{"formula": "Zr grain-boundary diffusion in the (101̄2)[12̄10] symmetric tilt GB of HCP Ru", "xc": "r2SCAN meta-GGA", "remark": "this method missed its lab check", "migration energy of the Zr–vacancy pair on Ru sites along [12̄10] [eV]": 2.44, "migration energy of the Zr–vacancy pair on Ru sites along [101̄1̄] [eV]": 3.36}